Computed values

Calculations on H in an interstitial position (Hᵢ) in akimotoite (MgSiO₃) in R-3, no. 148 (optimal growth conditions for forming the defect) with r2SCAN with HSE06 band edges yield a formation energy with Fermi level in mid gap of 2.19 eV.

Calculations on Si on Ga's site in CuGa2AsSe2 in I-4m2 (in the growth that favours it most) with r2SCAN with HSE06 band edges yield a formation energy with Fermi level in mid gap of 0.51 eV.